DFT results

[HSE03] NbV3O10 [P1]: highest phonon frequency at q = 0 for the cell used in the calculation = 1124 cm⁻¹, mixing energy relative to V2O5 and Nb2O5 in the Cc structure = 18.36 meV atom⁻¹
[PET-MAD-S 1.6 (machine-learned potential)] PbCdSn2Te4 [Pmmm]: highest phonon frequency at q = 0 for the cell used in the calculation = 114.8 cm⁻¹